First-principles data

With r²SCAN, we obtain for CdTlLiO3 (Imm2, no. 44) (metal: Li) a reductive stability limit versus lithium metal of 2.58 V, a Li capacity of the first reduction step of 67 mAh/g, an oxidative stability limit versus lithium of 3.06 V and a first-step Li extraction capacity of 72 mAh/g.